Calculated properties

With rev-vdW-DF2, we obtain for (CH3)3CNH2 adsorbed on Mo(110) precovered with 5.3 Br per nm² (1.12 nm² cell) (remark: the layer rearranges into a higher form than its reference, and a lower one may exist) a shortest bond from adsorbate N to surface Mo of 2.36 Å, a longest C-C bond length within the adsorbate of 1.54 Å and a C-N bond length within the adsorbate of 1.51 Å.